## Ge(100)-(2×1), with one H on each dimer atom, surface Ge atom (bonded to 3 Ge, and to Al of the adsorbate; 0.1 Å above the adsorbate-free surface's top heavy atom) beside the adsorbed product of the step Ge-H* + AlMe3 → Ge-AlMe2* + CH4, coverage 0.78 per nm²
HSE06 ΔSCF on r²SCAN+rVV10 geometries results
remark: its lab check passed, but had no case like this; a 3p hole stands in for the 3d one; the product may have lower forms
binding energy Eb of the germanium 3d5/2 level with respect to the vacuum level of the surface without adsorbates (calibrated to one measured line): 33.47 eV
Ge 3d5/2 binding energy shift relative to the substrate peak: -0.23 eV

## pristine Si0.5Ge0.5(100) with buckled dimers in a p(2×2) arrangement, surface Ge atom (bonded to 2 Si and Ge, and to Si of the adsorbate; 0.4 Å below the adsorbate-free surface's top heavy atom) beside reacted Si2H6 (split into SiH3 (on Si) and SiH3 (on Ge)), coverage 0.82 per nm²
HSE06 ΔSCF on r²SCAN+rVV10 geometries results
remark: its lab check passed, but had no case like this; one random arrangement of the alloy; a 3p hole stands in for the 3d one; other products may be lower
binding energy Eb of the germanium 3d5/2 level with respect to the vacuum level of the surface without adsorbates (calibrated to one measured line): 34.08 eV
Ge 3d5/2 binding energy shift relative to the substrate peak: 0.14 eV